Simulation summary

lone Pt atom adsorbed on Au(111) with both in-plane lattice constants expanded by 3%
functional: transition-state theory on r2SCAN+rVV10
remark: not checked against measurements; the prefactor is assumed, and may be tenfold off
k_ex per path, adatom ↔ surface atom (T = 25 °C): 2100 s⁻¹
k_ex per path, adatom ↔ surface atom (T = 100 °C): 140000 s⁻¹
k_ex per path, adatom ↔ surface atom (T = 250 °C): 1.7e+07 s⁻¹
k_ex per path, adatom ↔ surface atom (T = 400 °C): 2.4e+08 s⁻¹

Ga adatom on Al(100)
functional: transition-state theory on r2SCAN+rVV10
remark: this method missed its lab check on barriers; the prefactor is assumed, and may be tenfold off
k_ex per path, adatom ↔ surface atom (T = 25 °C): 2.6e+06 s⁻¹
k_ex per path, adatom ↔ surface atom (T = 100 °C): 4.6e+07 s⁻¹
k_ex per path, adatom ↔ surface atom (T = 250 °C): 1.2e+09 s⁻¹
k_ex per path, adatom ↔ surface atom (T = 400 °C): 7.4e+09 s⁻¹

single Co adatom on a coherently strained Rh bilayer on a substrate of Cu(111)
functional: transition-state theory on PBEsol with r2SCAN+rVV10's prefactor
remark: not checked against measurements; a lower route may have been missed; probably depends on the cell's size; the added element's arrangement is assumed; the prefactor is assumed, and may be tenfold off
k_ex per path, adatom ↔ surface atom (T = 25 °C): 0.0047 s⁻¹
k_ex per path, adatom ↔ surface atom (T = 100 °C): 4.3 s⁻¹
k_ex per path, adatom ↔ surface atom (T = 250 °C): 10000 s⁻¹
k_ex per path, adatom ↔ surface atom (T = 400 °C): 790000 s⁻¹

Ir adatom on Pt(111)
functional: transition-state theory on PBEsol with r2SCAN+rVV10's prefactor
remark: the same calculation in r2SCAN+rVV10 missed its lab check on barriers; the prefactor is assumed, and may be tenfold off
k_ex per path, adatom ↔ surface atom (T = 25 °C): 7.7e-09 s⁻¹
k_ex per path, adatom ↔ surface atom (T = 100 °C): 0.00011 s⁻¹
k_ex per path, adatom ↔ surface atom (T = 250 °C): 5.6 s⁻¹
k_ex per path, adatom ↔ surface atom (T = 400 °C): 2300 s⁻¹